First-principles data

Task: estimate the rVV10 result for HfPtS4 (P2/m) (remark: doubtful: it includes the strain energy of another functional's geometry).
Answer: formation energy from the elements -1.00 eV atom⁻¹

Task: estimate the vdW-DF-C09 result for NiP2GeSe6 (No. 5).
Answer: formation energy from the elements -0.10 eV atom⁻¹

Q: What does MACE-MPA-0 (machine-learned potential) give for Ni6SbS2 (No. 107)?
A: The formation energy from the elements is -0.23 eV atom⁻¹.

Q: What does DFT (PBEsol) give for ordered Nb0.5Ta0.5Si (No. 65) (remark: doubtful: it includes the strain energy of another functional's geometry)?
A: The formation energy from the elements is -0.35 eV atom⁻¹.

Q: What does PET-OMat-S (machine-learned potential) give for VSe (No. 225) (initial structure: rock salt) (remark: not the ground state)?
A: The formation energy from the elements is -0.33 eV atom⁻¹.

Q: What does MACE-MPA-0+D3(BJ) (machine-learned potential) give for ordered Ba0.5Sr0.5TiO3 (No. 123)?
A: The formation energy from the elements is -3.35 eV atom⁻¹.

Q: What does SCAN give for In2GaPAs2 (Imm2) (remark: doubtful: it includes the strain energy of another functional's geometry)?
A: The formation energy from the elements is -0.33 eV atom⁻¹.

Task: estimate the MACE-MPA-0 (machine-learned potential) result for LuYAl2O6 (No. 44).
Answer: formation energy from the elements -3.45 eV atom⁻¹

Task: estimate the SevenNet-l3i5 (machine-learned potential) result for Sr2TiNbSe6 (No. 123).
Answer: formation energy from the elements -1.20 eV atom⁻¹

Q: What does rVV10 give for FeBN2 (No. 187)?
A: The formation energy from the elements is 0.02 eV atom⁻¹.

Q: What does DFT (PBE) give for ordered ReSe0.5Te1.5 (No. 156) (remark: doubtful: it includes the strain energy of another functional's geometry)?
A: The formation energy from the elements is 0.24 eV atom⁻¹.

Task: estimate the PBEsol+D3(BJ) result for In2AlSbAs2 (No. 44).
Answer: formation energy from the elements -0.13 eV atom⁻¹

Task: estimate the PBE+D3(BJ) result for ordered In0.5Ga0.5Se (No. 187).
Answer: formation energy from the elements -0.50 eV atom⁻¹

Task: estimate the DFT (PBE) result for SnSi5 (No. 156).
Answer: formation energy from the elements 0.11 eV atom⁻¹

Task: estimate the PET-MAD-S 1.6 (machine-learned potential) result for AgPd6AuSn4 (No. 164).
Answer: formation energy from the elements -0.39 eV atom⁻¹

Task: estimate the PBE+U result for ZnCo4O7 (C2/c).
Answer: formation energy from the elements -1.29 eV atom⁻¹